First-principles data

[r²SCAN+D3(BJ)] V2Se5 [P2_1/m]: formation energy = -0.5 eV/atom
[B1WC] MgCuGaTe3 [Cm]: calculated direct band gap = 1.271 eV
[r2SCAN meta-GGA] LaCoNb2O7Br [P4/mmm]: formation energy = -2.7 eV/atom
[HISS] ZrNi6Zn [P-6m2], using the TiNi6Zn cell parameters: calculated band gap = 0.0 eV